Q: What does WC give for the (100) surface of tetragonal BaAg₄Sb₂ (P4₂/mnm, no. 136) (film thickness 8.5 Å)?
A: The γ_surf is 0.73 J/m2.